Computed values

a-Al₂O₃ on a-In₃GaZn₂O₈, Zn atom (bonded to 3 O at 1.92 to 2.06 Å, 1 Zn at 2.44 Å and 1 In at 2.95 Å; 1.5 Å from the defect's centre; 5.4 Å into the amorphous In3GaZn2O8 from the interface) at an O vacancy (charge 0; 5.2 Å into the amorphous In3GaZn2O8 from the interface) in a stack by HSE06 ΔSCF (remark: atoms' shifts narrowly missed their lab check; one small model of the interface) -> core-level Zn 2p binding-energy shift (relative to the same atom without the defect) 0.00 eV
Al(N(CH₃)₂)3 + RuCl₄ → Al(N(CH₃)₂)3Cl + RuCl₃ (all species adsorbed, RuAl(110), Al/Ru termination) by optB88-vdW//rev-vdW-DF2 (remark: this method puts whole depositions too far uphill) -> reaction energy (each species adsorbed separately) 0.59 eV
NH₃-facilitated reaction of water with SiH₃-H that breaks the Si–H bond in aqueous solution, 3 further explicit waters, etchant at 1 mol/L, associative path by ωB97M-V/SMD//B3LYP-D4 (remark: this method missed its lab check; no saddle was found, so a constrained structure stands in for it) -> Gibbs energy of the second transition state relative to the separated reactants (Si-H breaks, 25 °C) 94.3 kJ/mol
amorphous In-Ga-Zn-O (In:Ga:Zn = 3:2:1), O atom (bonded to 1 In, 1 Ga and 1 Zn; 3.43 Å from the defect) at an O vacancy (charge 0; the missing O was bonded to 1 In and 2 Ga; nearest metals Ga at 1.5 Å, Ga at 1.7 Å, In at 2.7 Å, Ga at 3.3 Å and Zn at 3.6 Å) by LAK on r2SCAN geometries (remark: such values missed their lab check; a learned potential made the glass) -> quadrupole coupling C_Q of ¹⁷O 3.90 MHz
quartz-type GeO₂, oxygen-site fluorine neighboring oxygen-site fluorine, charge -1, spin 1/2, about C1 symmetry, nucleus: O with 2 Ge at 1.72 to 1.82 Å, 4.06 Å from the atom with the most spin by DD-PBE0 on HSE06 geometries (remark: this charge is never the stable one) -> isotropic ¹⁷O hyperfine coupling a -50.5 MHz, axial ¹⁷O hyperfine coupling b (A∥ = a + 2b) -12.1 MHz, quadrupole coupling eQVzz/h of ¹⁷O -6.58 MHz, net spin on the atom (in its Voronoi cell) 0.071 electrons
a free-standing (100) film of 6 cation layers cut from polar orthorhombic (Pca21) HfO2, polar axis c, with 3 H2O taken up on each face per 25 Å² cell by LDA on r2SCAN+rVV10 geometries (remark: the same calculation in r2SCAN+rVV10 missed its lab check; the bare film is only metastable) -> energy change from the bare film (per H2O taken up, negative if favorable) -1.582 eV
protolytic elimination of CH₃OH from SiI₂(OCH₃)₂ + HI to form SiI₃OCH₃ in the gas phase by r2SCAN-D4//ωB97X-D3(BJ) (remark: the same calculation in ωB97M-V missed its lab check on activation energies) -> activation enthalpy at 298 K (from separated reactants, singlet path) 82.0 kJ/mol
vacancy-compensated Be-doped Pca2₁ ZrO₂, Be on 3.12% of cation sites and vacancies on 1.56% of O sites, clamped to the polar phase's (111) plane at 0% biaxial strain, in its own lowest orientation, one quasi-random Zr31BeO63 cell by DFT-r2SCAN (remark: not checked against measurements) -> shortest edge of the pseudocubic cell 5.079 Å, middle edge of the pseudocubic cell 5.086 Å, longest edge of the pseudocubic cell 5.291 Å
clean α-Al₂O₃(0001), reaction AlCl3(N2H4)2* + 3 H* (on O) → Al vacancy holding 3 H + AlCl3(N2H4)2(g) at a top Al atom (originally bonded to 3 O), 1.37 nm² cell by rev-vdW-DF2//r2SCAN+rVV10 (remark: not checked against measurements; a state may be metastable) -> desorption energy of the etch product 3.71 eV
one carbon atom introduced into the amorphous Ir₄₅Ta₅₅ structure, in one cell, at the highest saddle of the easiest endless path, with nearby atoms Ir 1.99, Ta 2.06, Ta 2.12 Å away, without zero-point energy by PBEsol on rescaled r2SCAN geometries (remark: not checked against measurements; for H in metallic glasses such barriers are mostly above the measured ones; a learned potential made the glass) -> activation energy of permeation (per atom, from diamond) 1.38 eV, activation energy of diffusion 2.97 eV
amorphous In-Ga-Zn-O (In:Ga:Zn = 2:3:1), O atom (bonded to 1 In and 2 Ga at 1.83 to 2.00 Å), defect-free, quenched sample 4 by DFT-r2SCAN (remark: such values missed their lab check; a learned potential made the glass) -> quadrupole coupling C_Q of ¹⁷O 6.08 MHz, field-gradient asymmetry η 0.27
gaseous SiH2(NH2)2, name: diaminosilane by binary-encounter-Bethe (BEB) theory on G0W0 levels//ωB97X-D3(BJ) (remark: this method missed its lab check) -> peak total electron-impact ionization cross section 9.62 Å²
reaction SiH3N(CH3)2* → N(CH3)2* + SiH3* on Si-terminated MnP-type RhSi(011) (axes b < a < c) precovered with 3.8 CH2CHCH2 per nm², 1.58 nm² cell by r2SCAN+rVV10//rev-vdW-DF2 (remark: the same calculation in rev-vdW-DF2 missed its lab check on clean surfaces' barriers; the layer rearranges into a higher form than its reference, and a lower one may exist; an adsorbed state may be short-lived; it may split as it lands; the layer has a lower arrangement that the search missed; only an estimate, as no saddle converged) -> activation barrier from the adsorbed reactant 0.13 eV
diffusion of the interstitial C along the coincidence interface of tetragonal WSi2(110) with Si-terminated 3C-SiC(111), matched at 4:9 surface cells, rotated by 0.2°, SiC strained by -1.7% and -2.5% by RPBE (remark: the same calculation in r2SCAN missed its lab check; an idealized interface) -> migration barrier (along [-111]) 2.05 eV, migration barrier (in the plane, perpendicular to [-111]) 2.05 eV, migration barrier in the easiest direction minus the bulk's 1.25 eV, migration barrier in the easiest direction minus the bulk's, plus the segregation energy -2.68 eV
elementary step CO₂* → CO* + O* on the CO-precovered (7.8 per nm²) Si-terminated NiSi₂(111) surface, 1.15 nm² cell by rev-vdW-DF2 (remark: this method missed its lab check on clean surfaces' barriers; the layer has a lower arrangement that the search missed; the barrier may be too high, as the path starts above the reactants' lowest state; the surface itself rearranges; the layer rearranges into a higher form than its reference, and a lower one may exist; the layer is metastable) -> energy of the transition state less that on the clean surface, both relative to the gas 0.06 eV
ceria (CeO2) (Fm-3m), Pt on Ce's site by DD-RSH-CAM -> distance from the Pt atom to its nearest neighbour, O (charge -2) 2.00 Å, displacement of the Pt atom from the lattice site (charge -2) 1.31 Å
Mo at the Σ3(112)[11̄0] symmetric tilt GB in fcc Cu, 1.6 solute atoms per nm² by RPBE (remark: the same calculation in r2SCAN missed its lab check) -> segregation energy from its most stable site in bulk Cu (negative if bound) (most stable site) -0.15 eV
ZB GaAs, gallium-site zinc neighboring a missing arsenic atom, net spin 1 μB at charge +1 and 0 μB at charge 0, in a metastable form at charge 0 by HISS (remark: one charge is never the lowest (negative U); such values missed their lab check) -> relaxation energy (charge 0, from the geometry of charge +1) 0.70 eV
bare Ta(110), surface Ta atom (bonded to 10 Ta, and to Cl of the adsorbate; 0.1 Å above the adsorbate-free surface's top heavy atom; one of 4 alike) beside reacted SiHCl3 (split into ClSi (on Ta), H (on Ta) and 2 × Cl (on Ta)), coverage 0.81 per nm² by r2SCAN on r2SCAN+rVV10 geometries (remark: other products may be lower) -> Bader charge of Ta (ground state) 0.06 e, Bader charge of Ta (with the core hole, counting its charge) -0.61 e, range of the initial-state Ta 4f7/2 shifts over the like atoms (highest less lowest) 0.11 eV
reaction of HF with Hf(OH)F₂–OHf(OH)₃ (model compound for HfO₂) that cleaves the Hf–O linkage in aqueous solution, 3 further explicit waters, etchant at 1 mol/L, a path on which the metal first binds the new group by ωB97M-V/C-PCM//B3LYP-D4 (remark: this method missed its lab check; the metal has fewer neighbors than in many solids, so may react far more easily than its film; the metal may hold too few waters; ωB97M-V's barriers on metals are below measured ones; forms with a further bridge, which can be much lower, were left out) -> Gibbs energy barrier at 25 °C (largest rise from the reactants or any minimum reached first) 73.9 kJ/mol, log10 of the Eyring rate per bond in s⁻¹ (25 °C, 1 mol/L of etchant) -0.1
β-Ga₂O₃ (C2/m), interstitial hydrogen atom neighboring interstitial oxygen, net spin 1 μB at charge 0 and 0 μB at charge -1, in a metastable form at charge -1 by DD-r2SCAN (remark: one charge is never the lowest (negative U); such values missed their lab check) -> vertical emission energy if radiative (electron capture at charge 0) 0.13 eV, vertical photoionization energy (electron release from charge -1) 4.23 eV
CHOH adsorbed on (211)-oriented iridium after prior adsorption of 1.6 C₅H₅ groups per nm², 1.82 nm² cell by rev-vdW-DF2 (remark: this method missed its lab check on clean surfaces) -> formation energy (against CH4(g), H2O(g) and H2(g)) 0.44 eV
cubic BN, boron-site silicon neighboring boron-site silicon, in its lowest form at each charge by DFT-HSE06 (remark: not checked against measurements) -> change in formation energy at a hydrostatic volume change of -1.5% (charge +1, Fermi level at the valence band top) 530 meV, change in formation energy at a hydrostatic volume change of +1.5% (charge +1, Fermi level at the valence band top) -514 meV, change in formation energy at -2% biaxial strain in the (001) plane in the most favourable orientation (charge +1, Fermi level at the valence band top) 1131 meV, change in formation energy at +2% biaxial strain in the (001) plane in the most favourable orientation (charge +1, Fermi level at the valence band top) -917 meV, change in formation energy at -1% strain under uniaxial stress along [110] in the most favourable orientation (charge +1, Fermi level at the valence band top) 256 meV, change in formation energy at +1% strain under uniaxial stress along [110] in the most favourable orientation (charge +1, Fermi level at the valence band top) -260 meV
gaseous ZnH(SiH3), name: hydrido(silyl)zinc by G0W0@ωB97X-D3(BJ)//ωB97X-D3(BJ) (remark: not checked against measurements) -> binding energy of occupied level 2 (counted from the highest, with levels of like energy grouped) 12.2 eV, binding energy of occupied level 3 (counted from the highest, with levels of like energy grouped) 12.4 eV, binding energy of occupied level 4 (counted from the highest, with levels of like energy grouped) 17.1 eV, binding energy of occupied level 5 (counted from the highest, with levels of like energy grouped) 17.3 eV, binding energy of occupied level 6 (counted from the highest, with levels of like energy grouped) 17.9 eV
amorphous In-Ga-Zn-O (In:Ga:Zn = 1:3:2), O atom (bonded to 2 Ga and 1 Zn at 1.84 to 1.98 Å), defect-free, quenched sample 6 by DFT-r2SCAN (remark: such values missed their lab check; a learned potential made the glass) -> quadrupole coupling C_Q of ¹⁷O 4.54 MHz, field-gradient asymmetry η 0.85
gaseous SnCl3(O2CH), name: trichloro(formato)tin by G0W0@ωB97X-D3(BJ)//ωB97X-D3(BJ) (remark: not checked against measurements) -> binding energy of occupied level 2 (counted from the highest, with levels of like energy grouped) 12.3 eV, binding energy of occupied level 3 (counted from the highest, with levels of like energy grouped) 12.4 eV, binding energy of occupied level 4 (counted from the highest, with levels of like energy grouped) 12.5 eV, binding energy of occupied level 5 (counted from the highest, with levels of like energy grouped) 12.7 eV, binding energy of occupied level 6 (counted from the highest, with levels of like energy grouped) 13.1 eV, binding energy of occupied level 7 (counted from the highest, with levels of like energy grouped) 13.8 eV
AlMo₃ (Pm3̄n), C bound to the Al vacancy, C next to 6 Mo, including the vacancy's formation, C taken from CH4 with release of H2, removed Al referred to the pure element by RPBE on rescaled r2SCAN geometries (remark: not checked against measurements) -> solution energy (without zero-point energy) 5.59 eV, solution energy (with zero-point energy from r2SCAN) 4.99 eV
In on the As site near the interface of HfO₂ on In-terminated InAs(001), 8.2 Å into the InAs from interface 1, the upper cation-terminated (001) face of InAs against HfO2, at a site bonded to 4 In by DFT-HSE06 (remark: one site in one model) -> net spin moment (charge state +3) 1 μB, length of the In atom's shortest bond, to In (charge state +3) 2.927 Å, intrinsic atomic orbital (IAO) charge of the In atom (charge state +3) 0.21 e, largest Hirshfeld spin of one atom, on In (charge state +3) 0.24 μB
rutile TiO₂ (P4₂/mnm), titanium-site technetium, charge -2, spin 3/2, about Cs symmetry, nucleus: O with 2 Ti at 1.86 to 1.94 Å and 1 Tc at 2.05 Å, 2.05 Å from the atom with the most spin, mean of 2 alike by DFT-HSE06 (remark: this charge is never the stable one) -> principal ¹⁷O hyperfine value (smallest in size) 0.57 MHz, principal ¹⁷O hyperfine value (middle in size) 1.86 MHz, principal ¹⁷O hyperfine value (largest in size) -3.75 MHz, core-polarization part of the isotropic ¹⁷O hyperfine coupling 1.13 MHz
the reaction Al(CH3)3* → Al(CH3)2* + CH3* on Al/Sc-terminated Al3Sc(111) precovered with 4.3 N(CH3)2 per nm², 1.16 nm² cell by RPBE//rev-vdW-DF2 (remark: the saddle has no imaginary mode on a rigid slab; the layer rearranges into a higher form than its reference, and a lower one may exist; the barrier may be too low, as DFT didn't follow the whole path) -> reverse activation barrier from the separately adsorbed products 1.50 eV, energy of the transition state relative to the gas-phase reactant 2.12 eV
distorted cubic TaN(100) without adsorbates, surface N atom (bonded to 5 Ta, and to Si of the adsorbate; 0.6 Å below the adsorbate-free surface's top heavy atom) beside intact adsorbed Si2H6, coverage 0.65 per nm² by RPBE ΔSCF on r2SCAN+rVV10 geometries (remark: its lab check passed, but had no case like this; the thin slab distorts; the surface is metastable, as it has a lower form; the slab is probably too thin, so it may be 0.4 eV off; at best metastable, as a reacted form is lower) -> core-level N 1s binding energy (from the Fermi level, calibrated to one measured line) 397.92 eV, core-level N 1s binding-energy shift (relative to the substrate's own line) -0.53 eV
AlN(0001), with three F for every four top Al atoms, after adsorbing 1.0 HF per nm², removal of one surface atom as AlF3(g), 1.00 nm² cell by rev-vdW-DF2//r2SCAN+rVV10 (remark: not checked against measurements; a rebuilt layer, which a real surface needn't reach; an upper bound; the polar slab has an unscreened field) -> removal energy (at the easiest site found, with any ligands taken from the surface) 5.73 eV